- Ca2Cd2SiGe (Imma): r²SCAN+D3(BJ)-ATM energy of mixing from CaCdGe and CaCdSi in the P4/nmm structure 0.133 meV/atom
- Ca4Cd4SiGe3 (I4mm): HSE06 energy of mixing from CaCdGe and CaCdSi in the P4/nmm structure 0.250 meV/atom